First-principles data

formula & space group & case & method & mean distance to the nearest neighbour [Å] & distance between the film's outermost nuclei [Å] & shortest distance between two atoms [Å] \\
\hline
intermetallic ZrTiSn (001) surface & No. 129 & film 7.7 angstroms in thickness & r²SCAN & 2.848 & 4.583 & 2.848 \\
intermetallic WIr$_5$Al$_4$ (110) surface & No. 123 & film 4.1 angstroms in thickness & r²SCAN & 2.559 & 2.264 & 2.554 \\